Calculated properties

gaseous Ir(acac)(C2H4), name: (acetylacetonato)(ethylene)iridium; G0W0@ωB97X-D3(BJ)//ωB97X-D3(BJ) (remark: not checked against measurements); binding energy of occupied level 13 counted down from the HOMO, degenerate levels counted once 14.1 eV; binding energy of occupied level 14 counted down from the HOMO, degenerate levels counted once 14.4 eV; binding energy of occupied level 15 counted down from the HOMO, degenerate levels counted once 14.5 eV; binding energy of occupied level 16 counted down from the HOMO, degenerate levels counted once 14.7 eV; binding energy of occupied level 17 counted down from the HOMO, degenerate levels counted once 15.1 eV; binding energy of occupied level 18 counted down from the HOMO, degenerate levels counted once 15.4 eV
cubic AuAl2 (space group Fm-3m, cubic), vacancy-mediated migration of lithium, Al-site substitutional–vacancy pair, vacancy also on the Al site; optB86b-vdW on r²SCAN geometries (remark: not checked against measurements); Eb(solute–vacancy), with Eb > 0 for attraction 0.13 eV
HfSiO4 (space group I41/amd), B on Si's site next to Ti on Hf's site, in its lowest form at each charge; DD-r²SCAN (remark: the pair may not be bound; not checked against measurements); relaxation volume of the defect with charge -3, electron chemical potential at the VBM 1.8 Å³; ΔV_rel (q = -3, EF = EC) -9.9 Å³
clean Ir(111), ordered monolayer of the alcohol C18H38O (R-OH → RO* + ½ H2, R = octadecyl), areal density 5.24 nm⁻², 1-molecule supercell; r²SCAN+rVV10 on rev-vdW-DF2 geometries (remark: not checked against measurements); Φ_bare 5.64 eV
beta-Ga2O3 (space group C2/m), N on O's site next to a vacancy of O, on the O site with 3 Ga neighbours at a mean 1.91 Å and the O site with 4 Ga neighbours at a mean 2.01 Å, net spin 0 μB at charge +1 and 1 μB at charge 0, in a metastable form at charge +1; DD-r²SCAN (remark: one charge is never the lowest (negative U); one vibration describes it poorly; the host also self-traps holes; such values missed their lab check); free-to-bound emission linewidth at 0 K (hole capture in charge state 0) 0.49 eV
Zn on Hf's site near the interface of amorphous HfO2 on amorphous InGa3Zn2O8, 1.7 Å into the amorphous HfO2 from interface 1, at a site bonded to 6 O, Fermi level at the VBM of amorphous InGa3Zn2O8, against hcp Zn and hcp Hf; r²SCAN (remark: one site in one model; not converged with the cell's size; not checked against measurements); formation energy, charge state -1 10.20 eV; formation energy, charge state -2 11.10 eV
gas-phase reaction W(NH2)2Cl4 + NH3 → W(NH2)3Cl3 + HCl; CCSD(T)//ωB97X-D3(BJ) (remark: the same calculation in ωB97M-V missed its lab check on transition metals' reaction enthalpies); ΔHr(T = 298 K) 6.5 kJ/mol
In-substituted α-Ga2O3 (R-3c) ([In] = 2.6×10²¹ cm⁻³, 6.25% of Ga sites), periodic neutral impurities, r2SCAN lattice of the undoped host, spin-orbit coupling neglected; TASK on r²SCAN geometries (remark: not checked against measurements); VBM energy of the doped crystal relative to the pristine VBM, after alignment at the host cores -0.010 eV; unfolded spectral weight of the valence band maximum 97 %; fraction of the valence band edge state on indium 2.5 %; CBM energy of the doped crystal relative to the pristine CBM, after alignment at the host cores 0.004 eV; spectral weight retained by the conduction band edge 99 %; percentage contribution of indium to the conduction band minimum (CBM) 4.6 %